Br-transfer step from adsorbed WO2Br2 to the W(110) surface, WO2Br2* → WO2Br* + Br* | rev-vdW-DF2 (remark: this method puts whole depositions too far uphill; a bond is so stretched that an adsorbate may be little more than its pieces) | reaction energy with each species adsorbed separately: -0.23 eV
scission of CH2CHCH2* into CH2CCH2* and H* on the (011) face of IrSi terminated by Si (axes b < a < c) | r²SCAN+rVV10//rev-vdW-DF2 (remark: not checked against measurements) | reaction energy with each species adsorbed separately: 0.42 eV
reaction Al(acac)(CH3)2* → Al(CH3)2* + acac* on Mo(110), acac: acetylacetonate | r²SCAN+rVV10//rev-vdW-DF2 (remark: this method puts whole depositions too far uphill) | reaction energy with each species adsorbed separately: 0.45 eV
clean Ru(0001) surface, reaction [C5H9O2]* + Ru(tmm)(CO)3 → [C5H9O2]Ru(tmm)(CO)2* + CO (Ru(tmm)(CO)3 = tricarbonyl(trimethylenemethane)ruthenium) at a full inhibitor layer of pivalic acid (bound by tBuCOOH → C5H9O2* + ½ H2; 3.8 per nm²), less one molecule per cell,, 1.57 nm² supercell | optB88-vdW//r²SCAN+rVV10 (remark: not checked against measurements; the separated products may be too high) | reaction energy including product desorption, relative to the separated reactants: 0.93 eV
CNH* dissociation into NH* and C* on the Al/Ir-terminated IrAl(110) surface | r²SCAN+rVV10//rev-vdW-DF2 (remark: not checked against measurements) | reaction energy with each species adsorbed separately: 0.78 eV
amorphous Al2O3 with 7.2×10¹⁴ OH/cm², reaction [CH3O3S]* + MoCl5 → Cl* + [CH3O3S]MoCl4 at a full inhibitor layer of methanesulfonic acid (bound by MeSO3H + OH* → CH3SO3* + H2O; 3.6 per nm²), 1.11 nm² supercell | r²SCAN+rVV10 (remark: not checked against measurements; in the adsorbed product the ligand only bridges to the surface; one patch of a glass that a learned potential made; the slab has a lower form) | reaction energy from the separated reactants to the adsorbed products: -0.67 eV
reaction Ta((CH3)3CNH)(NH2)* → Ta((CH3)3CNH)(NH)* + H* on N-terminated ε-TaN(10-11) | optB88-vdW//rev-vdW-DF2 (remark: this method puts whole depositions too far uphill) | reaction energy with each species adsorbed separately: -0.97 eV
Cu native-oxide surrogate, Cu2O(100) with 5.6 bridging OH per square nanometer, reaction Mo(NtBu)2(NMe2)2 → Mo(NtBu)2(NMe2)* + NMe2* (with further changes of bonds; Mo(NtBu)2(NMe2)2 = bis(tert-butylimido)bis(dimethylamido)molybdenum), 1.43 nm² supercell | optB88-vdW//r²SCAN+rVV10 (remark: not checked against measurements; other bonds change too) | ΔE_r for forming the adsorbed products from the non-interacting reactants, with the surface annealed: -1.89 eV
clean (001) surface of C54-type TiSi2, reaction C4H7O* → C3H7* + CO* at a full inhibitor layer of butanal (bound by butanal → C4H7O* + H*; 3.8 per nm²), 1.57 nm² supercell | optB88-vdW//r²SCAN+rVV10 (remark: r2SCAN+rVV10 missed its lab check on layers' densities and losses; the products may lie far above their lowest places; the slab has a lower form) | reaction energy to the adsorbed products: 1.23 eV
otherwise bare Si(001)-2×1 with one Sb atom paired with the first atom in its dimer, reaction Cl* + H* → HCl(g) (recombinative desorption) at neighbouring atoms of two dimers in one row (Si-Cl and Si-H), 2.36 nm² surface cell | rev-vdW-DF2//r²SCAN+rVV10 (remark: not checked against measurements) | reaction energy ΔE_r to the isolated products: 2.73 eV | surface reaction energy excluding product desorption: 2.46 eV | desorption energy of the gas-phase product: 0.27 eV
C2H4(ads) → 2 CH2(ads) on Ir(111) | r²SCAN+rVV10//rev-vdW-DF2 (remark: not checked against measurements) | reaction energy with each species adsorbed separately: 0.27 eV
the reaction SiH2Br* → SiH2* + Br* on Si-terminated Mo3Si(110) | RPBE//rev-vdW-DF2 (remark: not checked against measurements) | reaction energy with each species adsorbed separately: -0.05 eV
(110) NiAl with 6.5 Cl nm⁻² on its terrace, etch step *NiCl + *Cl → NiCl2(g) (the Ni is an adatom, and takes Cl from the terrace), 0.92 nm² surface cell | r²SCAN+rVV10 (remark: not checked against measurements; a structure isn't fully relaxed) | reaction energy excluding product desorption: 0.11 eV | ΔE_reaction (product adsorbed, most stable form found): -0.20 eV
the reaction SiCl3I* → SiCl3* + I* on Si-terminated MnP-type RhSi(011) (axes b < a < c) | rev-vdW-DF2 (remark: not checked against measurements) | reaction energy with each species adsorbed separately: -1.38 eV
CH3CH* → CH3C* + H* on the Si-terminated (10-11) surface of hexagonal MoSi2 | rev-vdW-DF2 (remark: not checked against measurements) | reaction energy with each species adsorbed separately: 0.22 eV
reaction Al(CH3)(Cp)* → Al(CH3)* + (Cp)* on Al/Sc-terminated Al3Sc(111) | optB88-vdW//rev-vdW-DF2 (remark: this method puts whole depositions too far uphill) | reaction energy with each species adsorbed separately: -0.87 eV
α-cristobalite SiO2(101) with 4.9 single silanols per nm², reaction O-Zr(C5H5)(NMe2)2* + H → O-Zr(C5H5)(NMe2)* + HNMe2 (ligand's removal by a hydrogen atom; following O-H* + ZrCp(NMe2)3 → O-Zr(C5H5)(NMe2)2* + HNMe2; the grafted Zr is bonded to one O of the surface), 1.63 nm² cell | ωB97M-V//r²SCAN+rVV10 (remark: not checked against measurements) | ΔE_rxn from the separated reactants to the separated products, at the most favourable site found: -0.72 eV
glassy Ta3N5, reaction Ta-N + HF → Ta-F + H-N of one molecule with one Ta-N bond, minimum over the sampled bonds of this type | r²SCAN+rVV10 (remark: this method missed its lab check on reaction energies; a learned potential made the glass; the search is unsure in glasses with a metal; the attacked bond doesn't fully break) | product-state energy with the free molecule plus empty glass as the zero of energy (negative = more stable): -1.97 eV
elementary step C2H2_ad → 2 CH_ad on Si-terminated CoSi2(111) | rev-vdW-DF2 (remark: not checked against measurements) | reaction energy with each species adsorbed separately: 1.77 eV
(0001)-oriented beta-Si3N4 with surface concentrations of 6.0 NH2/nm2 and 6.0 NH/nm2, reaction N-SiH2I* + H → N-SiH2* + HI (ligand's removal by a hydrogen atom; following N-H* + SiH2I2 → N-SiH2I* + HI; the grafted Si is bonded to one NH of the surface), 1.50 nm² supercell | RPBE//r²SCAN+rVV10 (remark: not checked against measurements) | energy of reaction ΔE_r (reactants and products both separated): -0.08 eV | E(adsorbed products before desorption) − E(separated reactants): 0.00 eV | E_des of the gas-phase product: -0.08 eV
Si(100)-(2×1), with one Cl on each dimer atom, etch step (*Si)SiCl3 → *SiCl + SiCl2(g) (SiCl2 leaving; once the site has reacted with 2 Cl2; Ge in place of one of the site's Si neighbours), 1.18 nm² cell | rev-vdW-DF2//r²SCAN+rVV10 (remark: r2SCAN+rVV10 missed its lab check on desorption; includes the strain of a crowded layer) | E_rxn to the isolated products: 0.65 eV | desorption energy of the volatile product: 0.22 eV
AlBrCl(ads) → AlBr(ads) + Cl(ads) on Al-terminated Al3Ti(110) | rev-vdW-DF2 (remark: this method puts whole depositions too far uphill) | reaction energy with each species adsorbed separately: 0.37 eV
CNH2(ads) → CNH(ads) + H(ads) on Si-terminated NiSi2(111) | rev-vdW-DF2 (remark: not checked against measurements) | reaction energy with each species adsorbed separately: -0.16 eV
clean Cu(111) surface, reaction C6H13S* + H2O → HexSH + OH* at a full inhibitor layer of hexanethiol (bound by HexSH → C6H13S* + ½ H2; 6.1 per nm²), 1.48 nm² supercell | rev-vdW-DF2//r²SCAN+rVV10 (remark: r2SCAN+rVV10 missed its lab check on layers' densities and losses) | reaction energy from the separated reactants to the adsorbed products: 1.22 eV | reaction energy including product desorption, relative to the separated reactants: 1.76 eV | E_des of the gaseous product: 0.54 eV
SiH3I(ads) → SiH2I(ads) + H(ads) on Si-terminated NbSi2(10-12) | RPBE//rev-vdW-DF2 (remark: not checked against measurements; a bond is so stretched that an adsorbate may be little more than its pieces) | reaction energy with each species adsorbed separately: -1.08 eV
SiH2 loss from the ring (cyclo[CH(SiH2)CHCHCHCH]* → (Cp)* + SiH2*) on the Si-terminated (011) face of PtSi with axes b < a < c | rev-vdW-DF2 (remark: not checked against measurements) | reaction energy with each species adsorbed separately: 0.55 eV
reaction dmap* → CH3N(CH2)CH2CH(CH3)O* + H* on Ni(111), dmap: 1-dimethylamino-2-propoxide | optB88-vdW//rev-vdW-DF2 (remark: not checked against measurements) | reaction energy with each species adsorbed separately: 0.13 eV
bare TiN(100), reaction HfCl4 → HfCl3* + Cl* at a full inhibitor layer of ethanol (bound by EtOH → C2H5O* + ½ H2; 6.7 per nm²), 1.78 nm² cell | r²SCAN+rVV10 (remark: not checked against measurements) | reaction energy from the separated reactants to the adsorbed products: -1.06 eV
amorphous HfO2 with 6.7×10¹⁴ OH/cm², reaction Ru(tmm)(CO)3 → Ru(tmm)(CO)2* + CO (Ru(tmm)(CO)3 = tricarbonyl(trimethylenemethane)ruthenium) at a full inhibitor layer of (dimethylamino)trimethylsilane (bound by SiMe3(NMe2) + H* → SiC3H9* + C2H7N; 2.5 per nm²), 1.19 nm² supercell | optB88-vdW//r²SCAN+rVV10 (remark: not checked against measurements; one patch of a glass that a learned potential made; the separated products may be too high) | reaction energy including product desorption, relative to the separated reactants: 1.63 eV
transfer of one hydrogen atom from adsorbed CH3CCH2 to the Mo/N-terminated β-Mo2N(001) surface to leave adsorbed CH2CCH2 | RPBE//rev-vdW-DF2 (remark: not checked against measurements) | reaction energy with each species adsorbed separately: -0.33 eV
reaction Rh(C2H4)(acac)* → Rh(acac)* + C2H4* on Rh(211), acac: acetylacetonate | r²SCAN+rVV10//rev-vdW-DF2 (remark: this method puts whole depositions too far uphill; the slab's lower magnetic state isn't used) | reaction energy with each species adsorbed separately: -0.42 eV
the reaction AlCpCl* → AlCl* + (Cp)* on Al/Rh-terminated RhAl(110) | rev-vdW-DF2 (remark: this method puts whole depositions too far uphill) | reaction energy with each species adsorbed separately: 0.06 eV